Computed values

[DFT-r2SCAN] KBiSSe (space group No. 160): mean electronic relative permittivity = 7.533, long-wavelength refractive index (mean over directions) = 2.745
[r²SCAN+SOC] NbRu2In (space group No. 139): density of states within about 0.4 eV of the Fermi level = 0.235 states/eV per atom
[DFT-r2SCAN] NaAg2Cl3 (space group No. 71): mean electron mass = 0.37 electron masses
[SevenNet-0 (machine-learned potential)] PdPt2Bi2 (space group No. 166), +2% biaxial strain in (0001), no Poisson relaxation (remark: without LO-TO splitting): top optical phonon = 128 cm⁻¹
[DFT-r2SCAN] ZrNbAlC (space group No. 186): resistivity at 300 K = 21.8 μΩ cm
[GFN1-xTB (tight binding)] ordered Si0.5Ge0.5 (space group No. 156), +4.5% biaxial strain parallel to (0001): theoretical smallest direct gap = 0.281 eV
[DFT-PBEsol] RbVOBr3Cl (space group No. 1) (remark: doubtful): mean electron mass = 2.61 electron masses
[PET-OMAD-S+D3(BJ) (machine-learned potential)] SiTe (silicon monotelluride) (space group No. 36), -3% biaxial strain parallel to (010) (remark: doubtful: it relaxed to a cell whose proportions differ from the given one's by over 8%; without LO-TO splitting): top optical phonon = 521 cm⁻¹
[PET-OMAD-S (machine-learned potential)] Pb3SnTe4 (space group R-3m): energy of formation = -0.35 eV per atom
[DFT-r2SCAN] ZrGa2Si (space group No. 123) (remark: doubtful: it relaxed to a cell whose proportions differ from the given one's by over 8%): volume = 16.8 Å³ per atom
[DFT-PBEsol] W2CoB2 (space group No. 71): elastic Debye temperature = 598.3 K
[r²SCAN-L] Ta3W2 (space group No. 139): theoretical band gap = 0.00 eV
[DFT-r2SCAN] Ca2Al7GaO14 (space group P1) (remark: doubtful): hole mass (harmonic mean over directions) = 1.751 m_e
[DFT-PBEsol] Nb2Co2GaBi (space group No. 122): theoretical band gap = 0.92 eV
[DFT-r2SCAN] BeGaAlSe4 (space group No. 82), +0.8% biaxial strain parallel to (001): energy relative to the unstrained cell = 0.727 meV/atom, mean in-plane stress, positive in tension = 0.639 GPa
[DFT (LDA)] BeCu2I4 (space group I-42m): energy of formation = -0.61 eV per atom
[DFT-PBEsol] ZrTa2C (space group Cmmm), +2% biaxial strain in the (001) plane, other dimensions held: density of states within about 0.2 eV of the Fermi level = 0.540 states/eV per atom, mean Fermi velocity = 3.434 10⁵ m/s, energy relative to the unstrained cell = 18.53 meV/atom, mean in-plane stress, positive in tension = 8.812 GPa
[SevenNet-0 (machine-learned potential)] CaPdAlSi2 (space group No. 119): volume = 18.1 Å³ per atom
[DFT-PBEsol] Pt8Pd (space group No. 139): elastic constant C33 = 345.9 GPa, elastic constant C44 = 79.35 GPa, Poisson's ratio (Hill average) = 0.391, longitudinal speed of sound in a polycrystal = 4.233 km/s, transverse speed of sound in a polycrystal = 1.793 km/s, elastic Debye temperature = 244.9 K
[DFT-r2SCAN] Cs3KAuI2Cl (space group Pm): energy of formation = -1.55 eV per atom
[DFT-HSE06] CsK2Cl3 (space group No. 164), lattice fixed to that of CsK2Br3: mean distance to the nearest neighbour = 3.415 Å, mean distance from the Cl site to its 6 nearest neighbours = 3.450 Å
[HSE12] In3Ga3Sb2As4 (space group No. 8): theoretical band gap = 0.59 eV
[DFT-HSE06] BaRu2GeP (space group I4mm): theoretical band gap = 0.00 eV
[WC] K4Au4SeS3 (space group Pm) (remark: doubtful: it includes the strain energy of another functional's geometry): energy of mixing from KAuS and KAuSe in the Pnma structure = 0.773 meV/atom